| Compound | Space group | Theory | Computed band gap, with any spin-orbit shift, less the depth of the self-trapped hole's level [eV] |
|---|---|---|---|
| Rb6Al3H4F11 | Pmmm | derived from HSE06, and from the study of self-trapping (r²SCAN, with the carrier's self-interaction removed), with any spin-orbit correction | 1.84 |
| Nb4O9(O2) | P1 | derived from HSE06, and from the study of self-trapping (r²SCAN, with the carrier's self-interaction removed), with any spin-orbit correction | 1.83 |
| Cs2C2O4 | Pbam | derived from HSE06, and from the study of self-trapping (r²SCAN+rVV10, with the carrier's self-interaction removed), with any spin-orbit correction | 1.84 |
| As4O8 | C2/c | derived from HSE06, and from the study of self-trapping (r²SCAN+rVV10, with the carrier's self-interaction removed), with any spin-orbit correction | 2.62 |